optB88-vdW//rev-vdW-DF2 run on the reaction RuCp2(g) → Ru(s) + 5 C2H2(g) (remark: this method missed its lab check, putting depositions too far uphill) finished: ΔE_elec of reaction = 10.17 eV, free energy of reaction, ΔG_r, at 200 °C and a partial pressure of 1 bar for each gas = 6.35 eV, free energy of reaction, ΔG_r, at 300 °C and a partial pressure of 1 bar for each gas = 5.64 eV, free energy of reaction, ΔG_r, at 400 °C and a partial pressure of 1 bar for each gas = 4.92 eV